| Crystal | Symmetry | System | Theory | Remark | E_form [eV/atom] |
|---|---|---|---|---|---|
| NbFeSe2 | P21/c | sheet, 1 layer | HSE06+D3(BJ) | doubtful: it includes the strain energy of another functional's geometry | -0.48 |
| BaAuSn3 | I4mm | - | LDA | doubtful: it includes the strain energy of another functional's geometry | -0.57 |
| Cu3AgIn4Te8 | No. 8 | - | SevenNet-0 (machine-learned potential) | - | -0.26 |
| BaCa3W2O6F8 | P1 | - | LDA | doubtful: it includes the strain energy of another functional's geometry | -3.63 |
| Sc6BiO12 | R-3 | - | r2SCAN+D3(BJ)-ATM | - | -3.20 |
| IrNi5 | No. 38 | - | PBEsol | - | 0.05 |
| MgPt4Pd4 | I4/mmm | - | MACE-MPA-0 (machine-learned potential) | - | -0.26 |
| Cd3HgBeSTe4 | Pm | - | HSE06 | - | -0.47 |